We ran transition-state theory on rev-vdW-DF2//r2SCAN+rVV10 on the etch step (*Si)2(*SiCl)SiCl → the surface without it + SiCl2(g) (SiCl2 leaving, with its neighbour's Cl; biaxially strained by -2%) on Cl-terminated Si(100)-(2×1) (one Cl per dimer atom) (in-plane cell area of 1.14 nm²) (remark: r2SCAN+rVV10 missed its lab check on barriers; for the first to leave a perfect terrace; the products lie above the transition state) and found that its log10(k/s⁻¹) for barrier crossing at 25 °C is -50.9, its log10(k/s⁻¹) for barrier crossing at 250 °C is -22.4 and its log10(k/s⁻¹) for barrier crossing at 600 °C is -7.1.